[ωB97M-V//ωB97X-D3(BJ)] gaseous AlPhCl2, name: dichloro(phenyl)aluminium: contribution of carbon 2p atomic orbitals to the molecular orbital that loses an electron on vertical ionization = 98 %, root-mean-square radius of the orbital emptied on vertical ionisation = 1.8 Å
[scalar-relativistic r2SCAN] two-atom system of uncharged V and W in free space, lowest electronic state found, head-on collision, by centre-of-mass energy (remark: not checked against measurements; r2SCAN's free V atom has a configuration that isn't the lowest in CCSD(T); lacks spin-orbit coupling, which matters here): turning-point distance for a collision energy of 1 eV = 1.577 Å, turning-point distance for a collision energy of 3 eV = 1.514 Å, turning-point distance for a collision energy of 10 eV = 1.396 Å, turning-point distance for a collision energy of 30 eV = 1.243 Å, turning-point distance for a collision energy of 100 eV = 1.035 Å